First-principles data

O vacancy with Mg in place of Hf beside it near the interface of amorphous HfO2 on amorphous SiO2, a-HfO2 side of interface 1, d = 1.2 Å | HISS (remark: one site in one model; a metastable level in HSE06; the glass itself may hold the carrier; a nearby site is lower; a lower state of another sort isn't counted; the same calculation in HSE06 missed its lab check) | transition level above valence band of amorphous HfO2 (0/-1) 5.90 eV